orthorhombic Ag1 Cl5 Na4 (Immm), under uniaxial strain of -1.5% in the [010] direction; PBE; strain energy 0.858 meV per atom; uniaxial stress (tension positive) -0.688 GPa
monoclinic Ni4B3, (001) in-plane biaxial strain of -2%; MACE-MPA-0 (machine-learned potential); strain energy 9.632 meV per atom; mean biaxial stress (tension positive) -9.521 GPa
monoclinic ordered WGe0.25Si1.75 (Pm), (001) in-plane biaxial strain of +1.6%; MACE-MPA-0 (machine-learned potential); strain energy 13.24 meV per atom; mean biaxial stress (tension positive) 9.356 GPa
hcp Ir (P63/mmc), (11-20) in-plane biaxial strain of +1.5%; MEAM (force field); strain energy 14.70 meV per atom; mean biaxial stress (tension positive) 10.84 GPa
tetragonal Fe2 Ni1 (I4/mmm), (001)-plane biaxial strain: +1.6%, cell clamped out of plane; MACE-MPA-0 (machine-learned potential); strain energy 6.368 meV per atom; mean biaxial stress (tension positive) 5.316 GPa
kesterite-type Cu2ZnSnS4, (001) in-plane biaxial strain of -1%; CHGNet 0.3.0 (machine-learned potential); strain energy 0.395 meV per atom; mean biaxial stress (tension positive) -0.293 GPa
monoclinic ordered Ge0.625Si0.375 (Cm), (001) in-plane biaxial strain of +1%; GFN1-xTB (tight binding); strain energy 1.821 meV per atom; mean biaxial stress (tension positive) 1.228 GPa
TiO2 (Fd-3m), +2.25% biaxial strain in the (001) plane, other dimensions held; PBE; strain energy 14.20 meV per atom; mean biaxial stress (tension positive) 3.917 GPa
rock-salt TiN (Fm-3m), -2% biaxial strain in the (001) plane; GFN1-xTB (tight binding); strain energy 8.906 meV per atom; mean biaxial stress (tension positive) -8.538 GPa
Li2TaNbO6 (R-3), -1% biaxial strain in the (0001) plane; PBE (remark: doubtful: it includes the strain energy of another functional's geometry); strain energy 5.965 meV per atom
K2NiF4-type Ba2PbO4, +3.6% shear deformation between [001] and [110]; PBE; strain energy 2.823 meV per atom; shear stress component 1.374 GPa
monoclinic ordered W0.5Mo0.5O3 (P21), +3.38% shear deformation between [100] and [010]; PBEsol; strain energy 2.705 meV per atom; shear stress component 1.901 GPa
trigonal Pb1 S1 Se1 Zn1 (P3m1), under uniaxial strain of +0.75% in the [1-100] direction; MACE-MPA-0+D3(BJ) (machine-learned potential); strain energy 0.171 meV per atom; uniaxial stress (tension positive) 0.290 GPa
trigonal ordered WSe1.5Te0.5 (P3m1), under uniaxial strain of -3% in the [11-20] direction; rev-vdW-DF2; strain energy 11.43 meV per atom; uniaxial stress (tension positive) -5.769 GPa
monoclinic Ir5 Mo7 Pt3 W1 (Pm), under uniaxial strain of +2% in the [001] direction; MACE-MPA-0 (machine-learned potential); strain energy 6.603 meV per atom; uniaxial stress (tension positive) 6.895 GPa
Al4As3Sb (R3m), +3.6% biaxial strain in the (10-10) plane, other dimensions held; GFN1-xTB (tight binding); strain energy 24.55 meV per atom; mean biaxial stress (tension positive) 4.476 GPa
CuCo2S4 (Fd-3m), +0.8% biaxial strain in the (001) plane; PET-OMat-S (machine-learned potential); strain energy 0.817 meV per atom; mean biaxial stress (tension positive) 1.076 GPa
monoclinic Hf6 N7 Zr1 (C2/m), (001) in-plane biaxial strain of +1.6%; PET-OMat-S (machine-learned potential); strain energy 8.525 meV per atom; mean biaxial stress (tension positive) 7.156 GPa
SiGeO4 (I41md), +2% uniaxial strain along [001], other dimensions held; rigid-ion Morse (force field); strain energy 6.271 meV per atom; uniaxial stress (tension positive) 10.91 GPa
monoclinic C3 Hf2 V1 (C2/m), +2% strain along the [010] axis, no transverse cell relaxation; PET-OMAD-S (machine-learned potential); strain energy 6.400 meV per atom; uniaxial stress (tension positive) 9.168 GPa
Li4C2PN3 (Amm2), +2.4% uniaxial strain along [001]; PBEsol; strain energy 1.320 meV per atom; uniaxial stress (tension positive) 1.316 GPa
orthorhombic Mn2 S4 Sn1 (Cmmm), (001) in-plane biaxial strain of +2.4%; PET-OMat-S (machine-learned potential); strain energy 6.464 meV per atom; mean biaxial stress (tension positive) 2.071 GPa
monoclinic ordered Hf0.5Zr0.5O2 (P21/m), (010) in-plane biaxial strain of -1.5%; PBE; strain energy 4.726 meV per atom; mean biaxial stress (tension positive) -4.287 GPa
wurtzite CdS, (0001) in-plane biaxial strain of -1%; Stillinger-Weber (force field); strain energy 2.188 meV per atom; mean biaxial stress (tension positive) -1.429 GPa
t-HfO2, under uniaxial strain of +1% in the [001] direction; PET-OMat-S (machine-learned potential); strain energy 0.915 meV per atom; uniaxial stress (tension positive) 2.531 GPa
PtSSe, sheet, -0.8% biaxial strain in its plane; GFN1-xTB (tight binding); strain energy 1.108 meV per atom; mean in-plane 2D stress (positive = tensile) -0.581 N/m
rhombohedral C1 Ca1 N2 (R-3m), +1.5% shear deformation between [0001] and [1-100]; PET-OMAD-S (machine-learned potential); strain energy 0.082 meV per atom; shear stress component 0.099 GPa
trigonal As1 Ga6 N5 (P31m), (0001) in-plane biaxial strain of -1.2%; GFN1-xTB (tight binding); strain energy 2.435 meV per atom; mean biaxial stress (tension positive) -2.336 GPa
orthorhombic Ga1 Sb1 Ti1 (Fdd2), +1.5% shear deformation between [001] and [010]; MACE-MPA-0 (machine-learned potential); strain energy 0.358 meV per atom; shear stress component 0.424 GPa
monoclinic Li1 Nb1 O3 (P21/c), under uniaxial strain of +3% in the [010] direction; PET-MAD-S 1.6 (machine-learned potential); strain energy 3.327 meV per atom; uniaxial stress (tension positive) 3.168 GPa
FeSe, sheet, +1% biaxial strain in its plane; MACE-MPA-0 (machine-learned potential); strain energy 1.160 meV per atom; mean in-plane 2D stress (positive = tensile) 0.555 N/m
orthorhombic Cd2 Te3 Zn1 (Imm2), (010) in-plane biaxial strain of -3%; r2SCAN; strain energy 14.41 meV per atom; mean biaxial stress (tension positive) -2.280 GPa